Computed values

bare GaAs(110), Zr atom (bonded to 4 N, and to As of the surface) of intact adsorbed Zr(NMe2)4, coverage 0.74 per nm² by PBEsol ΔSCF on r2SCAN+rVV10 geometries (remark: its lab check passed, but had no case like this; its calibration, in a metal, may not carry over; less sure, as electrons probably drifted into a level that the hole pulls down; less sure for a transition metal in a compound) -> binding energy Eb of the zirconium 3d5/2 level with respect to the vacuum level of the surface without adsorbates (calibrated to one measured line) 185.54 eV
decomposition of adsorbed WO2Cl2 to adsorbed WOCl2 and adsorbed O on silicon-terminated tetragonal WSi2(112) with 12.1 preadsorbed oxygen atoms per square nanometer, in-plane cell area 1.24 nm² by harmonic transition-state theory on r2SCAN+rVV10//rev-vdW-DF2 (remark: the same calculation in rev-vdW-DF2 missed its lab check on clean surfaces' barriers; the surface itself rearranges; the layer rearranges into a higher form than its reference, and a lower one may exist; an adsorbed state may be short-lived; it may split as it lands; the barrier may be far too high, as the path may not begin at the reactant's lowest pose; may include a further rebuilding of the surface; only an estimate, as no saddle converged; may be too fast, as any rise to the separated fragments isn't counted) -> log10 of the forward rate coefficient in s⁻¹ at 200 °C 10.0, log10 of the forward rate coefficient in s⁻¹ at 300 °C 10.4, log10 of the forward rate coefficient in s⁻¹ at 400 °C 10.7